Computed values

Q: What does binary-encounter-Bethe (BEB) theory on Hartree-Fock orbitals with an ωB97M-V threshold give for gaseous CoCl2(SMe2) (name: dichloro(dimethyl sulfide)cobalt) (remark: not checked against measurements; Hartree-Fock's electronic state may differ from DFT's)?
A: The σ_ion (total, electron impact, 70 eV) is 17.7 Å², the σ_ion (total, electron impact, 100 eV) is 17.2 Å², the σ_ion (total, electron impact, 200 eV) is 13.8 Å², the σ_ion (total, electron impact, 500 eV) is 8.24 Å² and the σ_ion (total, electron impact, 1000 eV) is 5.05 Å².

Task: estimate the binary-encounter-Bethe (BEB) theory on Hartree-Fock orbitals with an ωB97M-V threshold result for gaseous SnHI (name: hydridoiodotin) (remark: not checked against measurements).
Answer: σ_ion (total, electron impact, 70 eV) 10.2 Å², σ_ion (total, electron impact, 100 eV) 9.11 Å², σ_ion (total, electron impact, 200 eV) 6.42 Å², σ_ion (total, electron impact, 500 eV) 3.44 Å² and σ_ion (total, electron impact, 1000 eV) 2.01 Å²

Q: What does binary-encounter-Bethe (BEB) theory on Hartree-Fock orbitals with an ωB97M-V threshold give for gaseous TiCl3(NEt2) (name: trichloro(diethylamido)titanium) (remark: not checked against measurements; Hartree-Fock's electronic state may differ from DFT's)?
A: The σ_ion (total, electron impact, 70 eV) is 23.8 Å², the σ_ion (total, electron impact, 100 eV) is 23.3 Å², the σ_ion (total, electron impact, 200 eV) is 18.6 Å², the σ_ion (total, electron impact, 500 eV) is 10.9 Å² and the σ_ion (total, electron impact, 1000 eV) is 6.62 Å².

Task: estimate the binary-encounter-Bethe (BEB) theory on Hartree-Fock orbitals with an ωB97M-V threshold result for gaseous TiCl3 (name: titanium trichloride) (remark: not checked against measurements; Hartree-Fock's electronic state may differ from DFT's).
Answer: σ_ion (total, electron impact, 70 eV) 12.5 Å², σ_ion (total, electron impact, 100 eV) 12.0 Å², σ_ion (total, electron impact, 200 eV) 9.42 Å², σ_ion (total, electron impact, 500 eV) 5.48 Å² and σ_ion (total, electron impact, 1000 eV) 3.31 Å²

Q: What does binary-encounter-Bethe (BEB) theory on Hartree-Fock orbitals with an ωB97M-V threshold give for gaseous MeNHNH2 (name: methylhydrazine) (remark: not checked against measurements)?
A: The σ_ion (total, electron impact, 70 eV) is 7.73 Å², the σ_ion (total, electron impact, 100 eV) is 7.65 Å², the σ_ion (total, electron impact, 200 eV) is 6.20 Å², the σ_ion (total, electron impact, 500 eV) is 3.69 Å² and the σ_ion (total, electron impact, 1000 eV) is 2.25 Å².

Task: estimate the binary-encounter-Bethe (BEB) theory on Hartree-Fock orbitals with an ωB97M-V threshold result for gaseous BBrI2 (name: bromodiiodoborane) (remark: not checked against measurements).
Answer: σ_ion (total, electron impact, 70 eV) 15.4 Å², σ_ion (total, electron impact, 100 eV) 14.1 Å², σ_ion (total, electron impact, 200 eV) 10.4 Å², σ_ion (total, electron impact, 500 eV) 5.71 Å² and σ_ion (total, electron impact, 1000 eV) 3.37 Å²

Q: What does binary-encounter-Bethe (BEB) theory on Hartree-Fock orbitals with an ωB97M-V threshold give for gaseous SiHCl (name: chlorosilylene) (remark: not checked against measurements)?
A: The σ_ion (total, electron impact, 70 eV) is 7.14 Å², the σ_ion (total, electron impact, 100 eV) is 6.65 Å², the σ_ion (total, electron impact, 200 eV) is 4.93 Å², the σ_ion (total, electron impact, 500 eV) is 2.74 Å² and the σ_ion (total, electron impact, 1000 eV) is 1.62 Å².

Q: What does binary-encounter-Bethe (BEB) theory on Hartree-Fock orbitals with an ωB97M-V threshold give for gaseous CoCl2(PH3) (name: dichloro(phosphine)cobalt) (remark: not checked against measurements; Hartree-Fock's electronic state may differ from DFT's)?
A: The σ_ion (total, electron impact, 70 eV) is 13.3 Å², the σ_ion (total, electron impact, 100 eV) is 12.9 Å², the σ_ion (total, electron impact, 200 eV) is 10.3 Å², the σ_ion (total, electron impact, 500 eV) is 6.18 Å² and the σ_ion (total, electron impact, 1000 eV) is 3.80 Å².

Task: estimate the binary-encounter-Bethe (BEB) theory on Hartree-Fock orbitals with an ωB97M-V threshold result for gaseous Zn(SH) (name: (sulfanyl)zinc) (remark: not checked against measurements).
Answer: σ_ion (total, electron impact, 70 eV) 7.41 Å², σ_ion (total, electron impact, 100 eV) 6.98 Å², σ_ion (total, electron impact, 200 eV) 5.49 Å², σ_ion (total, electron impact, 500 eV) 3.36 Å² and σ_ion (total, electron impact, 1000 eV) 2.12 Å²

Q: What does binary-encounter-Bethe (BEB) theory on Hartree-Fock orbitals with an ωB97M-V threshold give for gaseous ZrCpF3 (name: (cyclopentadienyl)trifluorozirconium) (remark: not checked against measurements; Hartree-Fock's electronic state may differ from DFT's)?
A: The σ_ion (total, electron impact, 70 eV) is 15.2 Å², the σ_ion (total, electron impact, 100 eV) is 15.5 Å², the σ_ion (total, electron impact, 200 eV) is 13.3 Å², the σ_ion (total, electron impact, 500 eV) is 8.28 Å² and the σ_ion (total, electron impact, 1000 eV) is 5.16 Å².

Task: estimate the binary-encounter-Bethe (BEB) theory on Hartree-Fock orbitals with an ωB97M-V threshold result for gaseous SeH(NMe2) (name: (dimethylamido)hydridoselenium) (remark: not checked against measurements).
Answer: σ_ion (total, electron impact, 70 eV) 12.0 Å², σ_ion (total, electron impact, 100 eV) 11.6 Å², σ_ion (total, electron impact, 200 eV) 9.00 Å², σ_ion (total, electron impact, 500 eV) 5.20 Å² and σ_ion (total, electron impact, 1000 eV) 3.13 Å²

Task: estimate the binary-encounter-Bethe (BEB) theory on Hartree-Fock orbitals with an ωB97M-V threshold result for gaseous CBr3 (name: tribromomethyl radical) (remark: not checked against measurements).
Answer: σ_ion (total, electron impact, 70 eV) 13.2 Å², σ_ion (total, electron impact, 100 eV) 12.4 Å², σ_ion (total, electron impact, 200 eV) 9.40 Å², σ_ion (total, electron impact, 500 eV) 5.30 Å² and σ_ion (total, electron impact, 1000 eV) 3.16 Å²

Q: What does binary-encounter-Bethe (BEB) theory on Hartree-Fock orbitals with an ωB97M-V threshold give for gaseous MoFCl2 (name: dichlorofluoromolybdenum) (remark: not checked against measurements; Hartree-Fock's electronic state may differ from DFT's)?
A: The σ_ion (total, electron impact, 70 eV) is 10.7 Å², the σ_ion (total, electron impact, 100 eV) is 10.6 Å², the σ_ion (total, electron impact, 200 eV) is 8.70 Å², the σ_ion (total, electron impact, 500 eV) is 5.25 Å² and the σ_ion (total, electron impact, 1000 eV) is 3.22 Å².

Task: estimate the binary-encounter-Bethe (BEB) theory on Hartree-Fock orbitals with an ωB97M-V threshold result for gaseous IrCl(CO) (name: carbonylchloroiridium) (remark: not checked against measurements; Hartree-Fock's electronic state may differ from DFT's).
Answer: σ_ion (total, electron impact, 70 eV) 11.1 Å², σ_ion (total, electron impact, 100 eV) 11.0 Å², σ_ion (total, electron impact, 200 eV) 8.93 Å², σ_ion (total, electron impact, 500 eV) 5.37 Å² and σ_ion (total, electron impact, 1000 eV) 3.29 Å²

Q: What does binary-encounter-Bethe (BEB) theory on Hartree-Fock orbitals with an ωB97M-V threshold give for gaseous Te2 (name: ditellurium) (remark: not checked against measurements; its ionization threshold is unsure)?
A: The σ_ion (total, electron impact, 70 eV) is 11.1 Å², the σ_ion (total, electron impact, 100 eV) is 9.85 Å², the σ_ion (total, electron impact, 200 eV) is 6.86 Å², the σ_ion (total, electron impact, 500 eV) is 3.65 Å² and the σ_ion (total, electron impact, 1000 eV) is 2.12 Å².

Task: estimate the binary-encounter-Bethe (BEB) theory on Hartree-Fock orbitals with an ωB97M-V threshold result for gaseous AlMe3(AsH3) (name: (arsine)trimethylaluminium) (remark: not checked against measurements).
Answer: σ_ion (total, electron impact, 70 eV) 17.7 Å², σ_ion (total, electron impact, 100 eV) 16.7 Å², σ_ion (total, electron impact, 200 eV) 12.7 Å², σ_ion (total, electron impact, 500 eV) 7.16 Å² and σ_ion (total, electron impact, 1000 eV) 4.27 Å²

Task: estimate the binary-encounter-Bethe (BEB) theory on Hartree-Fock orbitals with an ωB97M-V threshold result for gaseous PtBr(CO)2 (name: bromodicarbonylplatinum) (remark: not checked against measurements; Hartree-Fock's electronic state may differ from DFT's).
Answer: σ_ion (total, electron impact, 70 eV) 14.0 Å², σ_ion (total, electron impact, 100 eV) 13.8 Å², σ_ion (total, electron impact, 200 eV) 11.4 Å², σ_ion (total, electron impact, 500 eV) 6.89 Å² and σ_ion (total, electron impact, 1000 eV) 4.23 Å²

Task: estimate the binary-encounter-Bethe (BEB) theory on Hartree-Fock orbitals with an ωB97M-V threshold result for gaseous MoBr(CO)4 (name: bromotetracarbonylmolybdenum) (remark: not checked against measurements; Hartree-Fock's electronic state may differ from DFT's).
Answer: σ_ion (total, electron impact, 70 eV) 18.1 Å², σ_ion (total, electron impact, 100 eV) 18.1 Å², σ_ion (total, electron impact, 200 eV) 15.0 Å², σ_ion (total, electron impact, 500 eV) 9.17 Å² and σ_ion (total, electron impact, 1000 eV) 5.66 Å²

Task: estimate the binary-encounter-Bethe (BEB) theory on Hartree-Fock orbitals with an ωB97M-V threshold result for gaseous disilazane (remark: not checked against measurements).
Answer: σ_ion (total, electron impact, 70 eV) 10.4 Å², σ_ion (total, electron impact, 100 eV) 9.89 Å², σ_ion (total, electron impact, 200 eV) 7.53 Å², σ_ion (total, electron impact, 500 eV) 4.27 Å² and σ_ion (total, electron impact, 1000 eV) 2.55 Å²

Task: estimate the binary-encounter-Bethe (BEB) theory on Hartree-Fock orbitals with an ωB97M-V threshold result for gaseous NiCp(OH) (name: (cyclopentadienyl)(hydroxo)nickel) (remark: not checked against measurements; its ionization threshold is unsure; Hartree-Fock's electronic state may differ from DFT's).
Answer: σ_ion (total, electron impact, 70 eV) 14.2 Å², σ_ion (total, electron impact, 100 eV) 14.3 Å², σ_ion (total, electron impact, 200 eV) 12.1 Å², σ_ion (total, electron impact, 500 eV) 7.54 Å² and σ_ion (total, electron impact, 1000 eV) 4.72 Å²

Task: estimate the binary-encounter-Bethe (BEB) theory on Hartree-Fock orbitals with an ωB97M-V threshold result for gaseous AsCl2(NHMe) (name: dichloro(methylamino)arsine) (remark: not checked against measurements).
Answer: σ_ion (total, electron impact, 70 eV) 14.6 Å², σ_ion (total, electron impact, 100 eV) 14.0 Å², σ_ion (total, electron impact, 200 eV) 10.9 Å², σ_ion (total, electron impact, 500 eV) 6.30 Å² and σ_ion (total, electron impact, 1000 eV) 3.78 Å²

Task: estimate the binary-encounter-Bethe (BEB) theory on Hartree-Fock orbitals with an ωB97M-V threshold result for gaseous Rh(SiH3)(CO)4 (name: tetracarbonyl(silyl)rhodium) (remark: not checked against measurements; Hartree-Fock's electronic state may differ from DFT's).
Answer: σ_ion (total, electron impact, 70 eV) 18.5 Å², σ_ion (total, electron impact, 100 eV) 18.7 Å², σ_ion (total, electron impact, 200 eV) 15.8 Å², σ_ion (total, electron impact, 500 eV) 9.72 Å² and σ_ion (total, electron impact, 1000 eV) 6.01 Å²

Q: What does binary-encounter-Bethe (BEB) theory on Hartree-Fock orbitals with an ωB97M-V threshold give for gaseous BH3(py) (name: trihydrido(pyridine)boron) (remark: not checked against measurements)?
A: The σ_ion (total, electron impact, 70 eV) is 14.6 Å², the σ_ion (total, electron impact, 100 eV) is 14.2 Å², the σ_ion (total, electron impact, 200 eV) is 11.3 Å², the σ_ion (total, electron impact, 500 eV) is 6.63 Å² and the σ_ion (total, electron impact, 1000 eV) is 4.02 Å².

Task: estimate the binary-encounter-Bethe (BEB) theory on Hartree-Fock orbitals with an ωB97M-V threshold result for gaseous Ni(O2CH) (name: (formato)nickel) (remark: not checked against measurements; Hartree-Fock's electronic state may differ from DFT's).
Answer: σ_ion (total, electron impact, 70 eV) 7.42 Å², σ_ion (total, electron impact, 100 eV) 7.85 Å², σ_ion (total, electron impact, 200 eV) 7.25 Å², σ_ion (total, electron impact, 500 eV) 4.94 Å² and σ_ion (total, electron impact, 1000 eV) 3.21 Å²

Task: estimate the binary-encounter-Bethe (BEB) theory on Hartree-Fock orbitals with an ωB97M-V threshold result for gaseous RuCpH(CO)2 (name: dicarbonyl(cyclopentadienyl)hydridoruthenium) (remark: not checked against measurements; Hartree-Fock's electronic state may differ from DFT's).
Answer: σ_ion (total, electron impact, 70 eV) 20.2 Å², σ_ion (total, electron impact, 100 eV) 20.2 Å², σ_ion (total, electron impact, 200 eV) 16.6 Å², σ_ion (total, electron impact, 500 eV) 10.1 Å² and σ_ion (total, electron impact, 1000 eV) 6.19 Å²

Q: What does binary-encounter-Bethe (BEB) theory on Hartree-Fock orbitals with an ωB97M-V threshold give for gaseous B(CH2Ph)Cl2 (name: (benzyl)dichloroborane) (remark: not checked against measurements)?
A: The σ_ion (total, electron impact, 70 eV) is 22.2 Å², the σ_ion (total, electron impact, 100 eV) is 21.5 Å², the σ_ion (total, electron impact, 200 eV) is 17.0 Å², the σ_ion (total, electron impact, 500 eV) is 9.90 Å² and the σ_ion (total, electron impact, 1000 eV) is 5.98 Å².

Task: estimate the binary-encounter-Bethe (BEB) theory on Hartree-Fock orbitals with an ωB97M-V threshold result for gaseous As(tBu) (name: (tert-butyl)arsenic) (remark: not checked against measurements).
Answer: σ_ion (total, electron impact, 70 eV) 14.9 Å², σ_ion (total, electron impact, 100 eV) 14.2 Å², σ_ion (total, electron impact, 200 eV) 10.9 Å², σ_ion (total, electron impact, 500 eV) 6.23 Å² and σ_ion (total, electron impact, 1000 eV) 3.74 Å²

Q: What does binary-encounter-Bethe (BEB) theory on Hartree-Fock orbitals with an ωB97M-V threshold give for gaseous Ti(iPr)(OMe)3 (name: isopropyltrimethoxotitanium) (remark: not checked against measurements; Hartree-Fock's electronic state may differ from DFT's)?
A: The σ_ion (total, electron impact, 70 eV) is 24.0 Å², the σ_ion (total, electron impact, 100 eV) is 23.9 Å², the σ_ion (total, electron impact, 200 eV) is 19.6 Å², the σ_ion (total, electron impact, 500 eV) is 11.8 Å² and the σ_ion (total, electron impact, 1000 eV) is 7.23 Å².

Task: estimate the binary-encounter-Bethe (BEB) theory on Hartree-Fock orbitals with an ωB97M-V threshold result for gaseous FeBr2(CO) (name: dibromo(carbonyl)iron) (remark: not checked against measurements; its ionization threshold is unsure; Hartree-Fock's electronic state may differ from DFT's).
Answer: σ_ion (total, electron impact, 70 eV) 13.4 Å², σ_ion (total, electron impact, 100 eV) 12.9 Å², σ_ion (total, electron impact, 200 eV) 10.2 Å², σ_ion (total, electron impact, 500 eV) 6.13 Å² and σ_ion (total, electron impact, 1000 eV) 3.77 Å²

Task: estimate the binary-encounter-Bethe (BEB) theory on Hartree-Fock orbitals with an ωB97M-V threshold result for gaseous TeH(NMe2) (name: (dimethylamido)hydridotellurium) (remark: not checked against measurements).
Answer: σ_ion (total, electron impact, 70 eV) 13.0 Å², σ_ion (total, electron impact, 100 eV) 12.4 Å², σ_ion (total, electron impact, 200 eV) 9.51 Å², σ_ion (total, electron impact, 500 eV) 5.44 Å² and σ_ion (total, electron impact, 1000 eV) 3.26 Å²

Q: What does binary-encounter-Bethe (BEB) theory on Hartree-Fock orbitals with an ωB97M-V threshold give for gaseous SnMe(OMe) (name: methoxo(methyl)tin) (remark: not checked against measurements)?
A: The σ_ion (total, electron impact, 70 eV) is 11.5 Å², the σ_ion (total, electron impact, 100 eV) is 11.0 Å², the σ_ion (total, electron impact, 200 eV) is 8.63 Å², the σ_ion (total, electron impact, 500 eV) is 5.00 Å² and the σ_ion (total, electron impact, 1000 eV) is 3.02 Å².

Task: estimate the binary-encounter-Bethe (BEB) theory on Hartree-Fock orbitals with an ωB97M-V threshold result for gaseous CBrI (name: bromoiodomethylene) (remark: not checked against measurements).
Answer: σ_ion (total, electron impact, 70 eV) 10.8 Å², σ_ion (total, electron impact, 100 eV) 10.0 Å², σ_ion (total, electron impact, 200 eV) 7.45 Å², σ_ion (total, electron impact, 500 eV) 4.15 Å² and σ_ion (total, electron impact, 1000 eV) 2.47 Å²